Computed values

ZnSe in P42/mnm, (001) surface, 12.0 Å film / DFT-LDA (remark: doubtful: it includes the strain energy of another functional's geometry) / γ_surf: 0.6 J/m^2; vs experimental value: ZnSe (F-43m): surface energy = 0.6 J/m² ((110) face, fracture energy, fracture experiments)
MoNb4HfN6 in R3, substitutional P on the N site (P_N) (site 1 of 2), site fraction 1/24 / DFT (r2SCAN) / cell parameter a: 5.188 Å / lattice parameter c: 16.87 Å / average of the 6 shortest interatomic distances from the doping site: 2.351 Å / ΔV_atom/V_atom: 2.168 %
TiZn3 in P63/mmc, (0001) surface, 4.3 Å film / DFT-LDA / density of states within about 0.2 eV of the Fermi energy: 0.845 states/eV per atom
Ge2SbTe2Se in Pm / DFT (r2SCAN) (remark: doubtful: it includes the strain energy of another functional's geometry) / heat of formation: 0.0 eV per atom
LiSb3O4Cl2 in Amm2, (110) surface, 7.5 Å film / r2SCAN+rVV10 / electron affinity χ: 3.2 eV
Ir3CoCe2B4C2 in C222 / DFT (r2SCAN) / heat of formation: -0.6 eV per atom
InGaPSb in P-4m2, As substituting for Sb (next to 4 Ga), 1 in 8 / DFT (r2SCAN) / substitution energy: -0.5 eV
ZrHf3S7Se in Pm, neutral S vacancy (V_S) (site 4 of 7), 24-atom supercell / rVV10 (remark: doubtful) / total spin magnetic moment of the cell: 0.377 μ_B / largest atomic spin magnetic moment: 0.037 μ_B
CoLaSrH6 in F-43m, (110)-oriented surface, 5.1 Å thick film / hybrid DFT (HSE06) (remark: doubtful) / calculated band-gap energy: 0.5 eV
InPdZr6 in I4/mmm, (100)-oriented surface, 11.0 Å thick film / hybrid DFT (HSE06) / density of states within about 0.2 eV of the Fermi energy: 0.925 states/eV per atom
V4WRu in Cmmm, (100) surface, 4.2 Å film / hybrid DFT (HSE06) / calculated band-gap energy: 0.0 eV
BiPd3 in Pmma, (100)-oriented surface, 21.1 Å thick film / AM05 / density of states within about 0.2 eV of the Fermi energy: 0.484 states/eV per atom